- LaCuOSe in P4/nmm, (100) surface, 4.0 Å film: RPBE (remark: doubtful: it includes the strain energy of another functional's geometry) surface energy 0.6 J/m2
- BN in Fmm2, no. 42, neutral hydrogen interstitial defect, cell size N_atoms = 24: r2SCAN+rVV10 (remark: doubtful: the moment doesn't fit the electron count, so bands are partly filled on this k-mesh) net spin moment of the cell 0.655 μB, largest spin moment on one atom 0.063 μB
- open-framework Si (Si24), (001) facet, 12.7 Å thick hydrogen-passivated film: HSE06 computed band gap 1.2 eV [lab value: bulk Si (Si24, Cmcm): band gap 1.35 eV (quasi-direct)]
- BaSnF4 in P4/nmm, no. 129, 2D form, thickness 1 layer: rev-vdW-DF2 electron affinity 1.8 eV
- Ag2In5(001) in C2/m, no. 12, slab thickness = 21.3 Å: PBEsol surface energy 0.5 J/m2
- NbSe2 in P63/mmc, sheet, 5 layers: PBEsol density of states within about 0.2 eV of the Fermi level 0.862 states/eV per atom
- MoSeTe in P6_3mc, no. 186: PBE computed band gap 0.6 eV
- MgZn5Te6 in P1, no. 1: revTPSS computed widest gap near the Fermi level 1.565 eV, computed gap between filled and empty levels 1.565 eV
- TiSn3S7Se in Cm, sheet, 1 layer: r2SCAN+D3(BJ) ionization potential 6.8 eV
- Pt in Fm-3m: PBEsol lattice constant a 3.915 Å [lab value: a = 3.924 Å (291 K, X-ray diffraction)]
- IrCo2 in C2/c, no. 15: PBE volume 12 Å³/atom
- ScH2Cl in P6/mmm: PBE computed band gap 0.0 eV
- ordered Ta0.25Nb0.75N in Imm2, no. 44: r2SCAN (remark: doubtful: it includes the strain energy of another functional's geometry) formation energy -1.3 eV/atom
- CaNi2Si in P63/mmc: PET-OMat-S (machine-learned potential) formation energy -0.5 eV/atom
- ordered WGe0.5Si1.5 in Amm2, no. 38, neutral germanium vacancy defect, relative to the pure elements, supercell of 36 atoms: PET-OMat-S (machine-learned potential) formation energy 1.3 eV
- Al4Hf2C5 in R-3m: BLYP density of states within about 0.4 eV of the Fermi level 0.143 states/eV per atom